Simulation summary

F$_{6}$GaLiRb$_{2}$ (Fm$\bar{3}$m, cubic), in the K$_{2}$LiGaF$_{6}$ lattice by GGA-PBEsol → mean distance to the nearest neighbour 2.102 Å, mean distance from the Rb site to its 12 nearest neighbours 2.809 Å
Co$_{3}$Fe$_{3}$MnPt (Pmm2, orthorhombic) by r²SCAN → volume 12 Å³/atom
Ag$_{3}$CoNi$_{4}$ (P4mm, tetragonal), +3% (100) biaxial strain by EAM (force field) → energy relative to the unstrained cell 7.243 meV/atom, mean in-plane stress, positive in tension 2.579 GPa
ordered In$_{0.5}$Ga$_{0.5}$Sb$_{0.5}$As$_{0.5}$ (Cm, monoclinic) by r²SCAN → mean distance from the Sb site to its 4 nearest neighbours 2.730 Å
Mg2SbP3 (Cmc21) by DD-r2SCANH → calculated smallest direct gap 1.970 eV
AsAuSe$_{2}$Y$_{4}$ (P2/m, monoclinic) by SevenNet-l3i5 (machine-learned potential) → lowest optical phonon at the zone centre (negative if imaginary) 50.62 cm⁻¹
ordered Cd$_{0.375}$Mg$_{0.625}$Se$_{0.5}$Te$_{0.5}$ (R3m, rhombohedral) by r²SCAN → mean electron mass 0.20 m_e
BaSrTaNbO6 (F-43m) by r²SCAN → volume 13 Å³/atom
Al$_{2}$O$_{5}$Si (Cmcm, orthorhombic) by GGA-PBEsol → mean electron mass 0.40 m_e
O$_{3}$PbTi (Amm2, orthorhombic) by r²SCAN → lattice constant a 3.908 Å, lattice constant b 5.621 Å, lattice constant c 5.725 Å, density 8.005 g/cm³, mean distance to the nearest neighbour 1.989 Å; vs observed: O3PbTi (macedonite, tetragonal perovskite, P4mm): density 7.82 g/cm³
CoMn$_{3}$Sn$_{4}$ (P4/mmm, tetragonal) by GGA-PBEsol → density of states within about 0.2 eV of the Fermi level 0.665 states/eV per atom, spin polarisation near the Fermi level -20.71 %, largest spin moment on one atom 3.154 μB, magnetocrystalline anisotropy (positive for an easy axis) -0.010 meV/atom, magnetocrystalline anisotropy per volume (positive for an easy axis) -0.100 MJ/m³, orbital moment of the most magnetic element 0.040 μB
Sr4PbSeI2 (P2/m) by r²SCAN → volume 39 Å³/atom
PdSc$_{5}$Zn$_{4}$ (P4/mmm, tetragonal) by r²SCAN → calculated band gap 0.0 eV
ordered Sc$_{3}$Ga$_{0.5}$Al$_{0.5}$ (P$\bar{6}$m2, hexagonal) by GGA-PBEsol → density of states within about 0.2 eV of the Fermi level 1.569 states/eV per atom
O$_{3}$PdTe (P2$_{1}$/m, monoclinic), +2% (001) biaxial strain, out-of-plane dimension fixed by rev-vdW-DF2 → median energy of the optical transitions 4.340 eV, energy relative to the unstrained cell 2.635 meV/atom, mean in-plane stress, positive in tension 1.635 GPa
PbS (R3m, rhombohedral) by BEEF-vdW → calculated band gap 1.7 eV; vs observed: PbS (Fm-3m): band gap 0.39 eV (300 K)